Calculated properties

| formula | system | functional | remark | potential energy referenced to the undisturbed surface and a distant projectile [eV] |
|---|---|---|---|---|
| trimethylsilylated α-cristobalite SiO2(101) (2.4 OSiMe3/nm², 2.4 OH/nm²) | one impact of a neutral 25 eV Ar atom, incident along the normal, on a line that passes 1.79 Å from H 0.4 Å above the top and 1.19 Å from H 0.1 Å below the top, slab at 0 K, at the moment of the greatest force on the projectile | HSE06 on r2SCAN geometries | not checked against measurements; one trajectory, not a mean | 13.93 |
| reconstructed amorphous Al2O3 with F | one impact of a neutral 50 eV Ar atom, incident along the normal, aimed at a point 0.1 Å from the highest atom, which is F, on a line that passes 0.07 Å from F 1.3 Å above the top and 0.98 Å from Al at the top, slab at 0 K, at the moment of the greatest force on the projectile | RPBE on r2SCAN geometries | not checked against measurements; one trajectory, not a mean; a learned potential made the glass | 19.60 |
| initially bare Si(100), with buckled dimers (p(2×2)), after adding 10.2 Cl per nm² | one impact of a neutral 15 eV Ar atom, incident along the normal, aimed at a point 0.1 Å from the middle of the widest gap between the top atoms, on a line that passes 0.29 Å from Cl 1.1 Å below the top and 0.60 Å from Si 3.0 Å below the top, slab at 0 K, at the moment of the greatest force on the projectile | RPBE on r2SCAN geometries | not checked against measurements; one trajectory, not a mean | 8.32 |
| bare (-111)-oriented monoclinic ZrO2 surface | one impact of a neutral 25 eV Ar atom, incident along the normal, aimed at a point 0.1 Å from the highest Zr atom, on a line that passes 1.71 Å from O at the top and 0.10 Å from Zr 0.9 Å below the top, slab at 0 K, at the moment of the greatest force on the projectile | PBEsol on r2SCAN geometries | not checked against measurements; one trajectory, not a mean | 17.28 |
| copper (111) after deposition of 9.1 Cl per nm² onto the bare surface | one impact of a neutral 15 eV Ar atom, incident along the normal, aimed at a point 0.1 Å from the highest Cu atom, on a line that passes 1.83 Å from Cl 1.6 Å above the top and 1.97 Å from Cl 1.6 Å above the top, slab at 0 K, at the moment of the greatest force on the projectile | r2SCAN | not checked against measurements; one trajectory, not a mean | 7.18 |